Calculations on VFeNiGa (I-4m2) with r2SCAN meta-GGA yield a modulus of rigidity of 81.6 GPa, a Young's modulus (Y) of 214 GPa, a transverse contraction ratio of 0.31, a crystallographic density D_x of 8.13 g/cm³, an incompressibility K of 186 GPa and a universal anisotropy factor A_U of 2.0.
With r2SCAN meta-GGA, we obtain for WMoAl2 (P4mm) a modulus of rigidity of 120 GPa, a Young's modulus (Y) of 298 GPa, a transverse contraction ratio of 0.24, a crystallographic density D_x of 9.07 g/cm³, an incompressibility K of 189 GPa and a universal anisotropy factor A_U of 0.26.
With r2SCAN+rVV10, we obtain for K8PuO6 (R-3) a modulus of rigidity of 6.0 GPa, a Young's modulus (Y) of 16.2 GPa, a transverse contraction ratio of 0.36, a crystallographic density D_x of 2.96 g/cm³, an incompressibility K of 17.4 GPa and a universal anisotropy factor A_U of 29.
Calculations on Ta6Nb5W (Immm) with r2SCAN meta-GGA yield a modulus of rigidity of 54.0 GPa, a Young's modulus (Y) of 148 GPa, a transverse contraction ratio of 0.37, a crystallographic density D_x of 13.5 g/cm³, an incompressibility K of 198 GPa and a universal anisotropy factor A_U of 0.09.
With r2SCAN meta-GGA, we obtain for Sc5InAl4 (P4/mmm) a modulus of rigidity of 40.4 GPa, a Young's modulus (Y) of 104 GPa, a transverse contraction ratio of 0.28, a crystallographic density D_x of 3.76 g/cm³, an incompressibility K of 79.5 GPa and a universal anisotropy factor A_U of 8.0.
Calculations on RbAuO (I4/mmm) with r2SCAN meta-GGA yield a modulus of rigidity of 13.0 GPa, a Young's modulus (Y) of 34.1 GPa, a transverse contraction ratio of 0.32, a crystallographic density D_x of 6.86 g/cm³, an incompressibility K of 30.7 GPa and a universal anisotropy factor A_U of 1.2.
Calculations on BiSbTe2S (R3m) with r2SCAN+rVV10 yield a modulus of rigidity of 19.1 GPa, a Young's modulus (Y) of 47.6 GPa, a transverse contraction ratio of 0.24, a crystallographic density D_x of 6.63 g/cm³, an incompressibility K of 27.8 GPa and a universal anisotropy factor A_U of 1.7.
Calculations on Sr2BiPdO6 (P21/c) with r2SCAN meta-GGA yield a modulus of rigidity of 59.2 GPa, a Young's modulus (Y) of 156 GPa, a transverse contraction ratio of 0.32, a crystallographic density D_x of 7.10 g/cm³, an incompressibility K of 140 GPa and a universal anisotropy factor A_U of 0.24.
With r2SCAN meta-GGA, we obtain for V2MnIr3 (Cmmm) a modulus of rigidity of 136 GPa, a Young's modulus (Y) of 345 GPa, a transverse contraction ratio of 0.27, a crystallographic density D_x of 14.8 g/cm³, an incompressibility K of 251 GPa and a universal anisotropy factor A_U of 0.71.
With r2SCAN+rVV10, we obtain for SrYScTe4 (P2/m) a modulus of rigidity of 23.4 GPa, a Young's modulus (Y) of 57.8 GPa, a transverse contraction ratio of 0.23, a crystallographic density D_x of 5.08 g/cm³, an incompressibility K of 35.6 GPa and a universal anisotropy factor A_U of 0.69.
With r2SCAN meta-GGA, we obtain for ZrTi2Co2 (I4/mmm) a modulus of rigidity of 48.1 GPa, a Young's modulus (Y) of 131 GPa, a transverse contraction ratio of 0.36, a crystallographic density D_x of 6.47 g/cm³, an incompressibility K of 155 GPa and a universal anisotropy factor A_U of 0.38.
With r2SCAN meta-GGA, we obtain for LaCo3 (R-3m) a modulus of rigidity of 33.5 GPa, a Young's modulus (Y) of 89.5 GPa, a transverse contraction ratio of 0.34, a crystallographic density D_x of 7.24 g/cm³, an incompressibility K of 87.5 GPa and a universal anisotropy factor A_U of 2.4.